Relaxed structures from a DFT study of the aqueous cleavage of the Si-N bond of SiF2-NH in the ring SiF2NH(SiH2NH)3 (a cluster model of silicon nitride) by acid hydrolysis with H3O⁺; 3 further explicit waters

They can include metastable forms and fragments. Learned potentials proposed many of the starting structures.

The reactants' complex (2 F, 19 H, 4 N, 4 O and 4 Si atoms, charge +1, singlet), relaxed in B3LYP-D4 in a continuum of water:
33
pbc="F F F"
F -2.423 0.066 2.288
Si -1.967 0.592 0.839
F -2.982 1.804 0.535
N -2.224 -0.67 -0.279
Si -1.444 -0.833 -1.848
N -1.03 0.694 -2.528
Si 0.54 1.324 -2.882
N 1.322 1.682 -1.364
Si 0.461 2.367 -0.009
N -0.389 1.171 0.916
O 1.414 -1.988 1.535
O 1.094 -0.065 3.258
O -0.906 -2.962 1.043
O 2.395 -0.88 -0.535
H -3.173 -1.058 -0.265
H -0.169 -1.567 -1.71
H -2.408 -1.594 -2.672
H -1.81 1.286 -2.821
H 1.395 0.353 -3.603
H 0.339 2.53 -3.721
H 2.289 2.011 -1.447
H -0.55 3.342 -0.476
H 1.474 3.002 0.86
H 0.181 0.716 1.642
H 1.303 -1.272 2.244
H 1.789 -1.528 0.688
H 0.484 -2.376 1.334
H 1.922 0.304 3.608
H 0.558 -0.284 4.038
H -1.448 -2.241 0.652
H -1.365 -3.218 1.859
H 1.989 -0.01 -0.774
H 3.339 -0.696 -0.405

The products' complex (2 F, 19 H, 4 N, 4 O and 4 Si atoms, charge +1, singlet), relaxed in B3LYP-D4 in a continuum of water:
33
pbc="F F F"
F 0.942 -2.684 -2.348
Si -0.159 -2.023 -1.255
F -1.417 -2.6 -2.129
N -1.505 -1.311 -0.006
Si -2.646 -0.013 -0.576
N -1.954 1.542 -0.441
Si -1.796 2.546 0.961
N -0.486 2.084 2.013
Si 1.179 2.162 1.681
N 1.71 0.615 0.847
O 1.107 -1.656 2.37
O 0.342 -0.465 -1.476
O 0.384 -2.96 0.016
O 2.354 0.126 -3.184
H -2.05 -2.111 0.339
H -2.981 -0.338 -1.971
H -3.809 -0.108 0.329
H -1.36 1.813 -1.229
H -3.032 2.432 1.763
H -1.535 3.916 0.475
H -0.757 1.552 2.843
H 1.462 3.222 0.698
H 2.019 2.211 2.889
H 2.703 0.627 0.576
H 1.1 -3.572 -0.215
H 1.168 0.4 -0.018
H 1.843 -2.098 2.82
H 1.573 -0.224 1.471
H 1.063 -0.31 -2.14
H 2.183 0.957 -3.656
H -1.015 -0.964 0.829
H 0.874 -2.24 1.613
H 2.492 -0.529 -3.887

An intermediate (2 F, 19 H, 4 N, 4 O and 4 Si atoms, charge +1, singlet), relaxed in B3LYP-D4 in a continuum of water:
33
pbc="F F F"
F -1.366 -2.319 2.383
Si -1.533 -1.237 1.075
F -1.591 -0.191 -0.291
N -1.123 0.114 2.083
Si -1.248 1.779 1.748
N 0.178 2.321 0.705
Si 1.803 1.496 0.987
N 1.835 0.003 0.168
Si 1.566 -1.584 0.741
N -0.115 -2.122 0.265
O 1.614 0.223 -2.76
O -0.542 1.707 -1.962
O 0.101 -2.07 -2.564
O -3.054 -1.78 0.699
H -0.923 -0.115 3.057
H -1.072 2.551 2.991
H -2.427 2.195 0.974
H 0.295 3.341 0.824
H 2.774 2.453 0.431
H 1.898 1.316 2.444
H 1.977 0.075 -0.853
H 2.454 -2.557 0.082
H 1.624 -1.63 2.209
H -0.166 -2.066 -0.783
H -0.194 -3.125 0.486
H 2.114 0.5 -3.543
H 0.649 -1.271 -2.749
H -1.122 0.978 -1.667
H -0.072 2.208 -0.312
H -0.733 -1.915 -3.033
H -1.101 2.299 -2.488
H 0.891 0.883 -2.643
H -3.393 -2.461 1.298

An intermediate (2 F, 19 H, 4 N, 4 O and 4 Si atoms, charge +1, singlet), relaxed in B3LYP-D4 in a continuum of water:
33
pbc="F F F"
F -0.202 0.564 -2.005
Si -0.636 -1.026 -1.361
F -0.92 -2.544 -0.67
N 1.145 -1.127 -0.834
Si 2.333 -0.043 -1.705
N 2.236 1.544 -1.056
Si 1.013 2.736 -0.932
N -0.246 2.221 0.319
Si -1.875 1.484 -0.153
N -1.711 -0.208 -0.293
O 0.92 0.098 1.722
O -0.95 -1.607 -2.872
O -1.093 -0.896 3.188
O -1.832 -3.178 1.868
H 1.16 -0.842 0.177
H 2.059 -0.181 -3.142
H 3.663 -0.578 -1.355
H 3.077 1.798 -0.53
H 0.283 3.062 -2.163
H 1.621 3.932 -0.319
H -0.432 3.033 0.928
H -2.75 1.794 0.993
H -2.281 2.216 -1.363
H -1.483 -3.045 0.964
H 0.224 1.518 0.955
H 1.705 0.25 2.269
H -0.868 -0.965 -3.592
H 1.459 -2.106 -0.838
H -2.199 -0.768 0.405
H -1.395 -3.981 2.191
H -1.361 -1.752 2.769
H 0.226 -0.287 2.326
H -0.887 -1.116 4.109

The reactants' complex (2 F, 19 H, 4 N, 4 O and 4 Si atoms, charge +1, singlet), relaxed in B3LYP-D4 in a continuum of water:
33
pbc="F F F"
F 1.121 4.096 1.539
Si 0.855 2.626 0.96
F 0.996 1.679 2.248
N -0.735 2.43 0.394
Si -1.931 1.241 0.748
N -1.438 -0.303 -0.076
Si -0.825 -0.213 -1.806
N 0.842 0.142 -1.808
Si 1.642 1.675 -1.852
N 1.998 2.26 -0.233
O -0.738 -3.809 0.309
O 0.556 -1.599 1.379
O 2.974 -0.574 0.672
O -3.149 -2.513 0.13
H -1.023 3.107 -0.32
H -1.997 0.91 2.179
H -3.215 1.639 0.151
H -2.213 -1.022 -0.023
H -1.595 0.877 -2.43
H -1.114 -1.546 -2.358
H 1.451 -0.657 -1.605
H 0.723 2.596 -2.552
H 2.949 1.564 -2.529
H 2.936 2.653 -0.114
H 1.461 -1.255 1.159
H -0.659 -4.57 0.904
H -0.193 -3.099 0.721
H 0.457 -1.49 2.337
H -0.67 -0.754 0.499
H 3.664 -0.611 1.353
H 2.81 0.377 0.532
H -2.352 -3.098 0.186
H -3.59 -2.762 -0.696

An intermediate (2 F, 19 H, 4 N, 4 O and 4 Si atoms, charge +1, singlet), relaxed in B3LYP-D4 in a continuum of water:
33
pbc="F F F"
F 0.191 -0.635 -0.774
Si 0.531 0.174 0.681
F 0.948 0.804 2.186
N -0.421 1.522 0.245
Si -1.249 1.877 -1.239
N -2.647 0.878 -1.422
Si -3.644 0.298 -0.145
N -3.018 -1.066 0.746
Si -2.001 -1.09 2.103
N -0.234 -1.271 1.574
O 2.199 -0.016 0.34
O 4.106 0.689 1.877
O 1.118 -1.057 -3.354
O 3.259 -0.901 -1.724
H -0.425 2.28 0.927
H -0.409 1.69 -2.444
H -1.606 3.314 -1.117
H -2.793 0.465 -2.345
H -3.786 1.384 0.851
H -4.94 -0.122 -0.719
H -3.208 -1.98 0.325
H -2.035 0.185 2.833
H -2.208 -2.276 2.953
H 0.325 -1.477 2.414
H 3.81 1.014 2.744
H 2.572 -0.942 -2.443
H 2.625 -0.396 -0.563
H 2.934 0.275 0.998
H 4.686 -0.065 2.077
H 0.985 -0.311 -3.959
H 0.564 -0.852 -2.577
H 3.938 -0.28 -2.034
H -0.167 -2.114 0.987

An intermediate (2 F, 19 H, 4 N, 4 O and 4 Si atoms, charge +1, singlet), relaxed in B3LYP-D4 in a continuum of water:
33
pbc="F F F"
F -1.815 0.794 -0.119
Si -0.341 0.2 0.447
F 1.195 -0.223 0.998
N 0.342 0.428 -1.257
Si -0.039 -0.873 -2.498
N 0.842 -2.285 -2.148
Si 0.399 -3.652 -1.16
N 0.719 -3.5 0.526
Si -0.276 -2.672 1.672
N -1.022 -1.284 0.949
O -0.639 2.996 -1.99
O 1.714 2.338 2.872
O -0.214 1.646 1.392
O -1.498 3.742 0.641
H 1.366 0.517 -1.204
H -1.487 -1.102 -2.384
H 0.368 -0.264 -3.777
H 1.82 -2.273 -2.448
H -1.064 -3.805 -1.326
H 1.155 -4.814 -1.676
H 1.638 -3.805 0.851
H 0.565 -2.356 2.849
H -1.421 -3.51 2.112
H -2.031 -1.357 0.823
H 2.555 2.413 2.391
H 0.03 3.613 -2.324
H -2.46 3.736 0.774
H 1.885 1.692 3.578
H -0.773 2.471 1.166
H 0 1.356 -1.613
H 0.604 1.888 1.981
H -0.934 3.376 -1.136
H -1.185 4.571 1.038
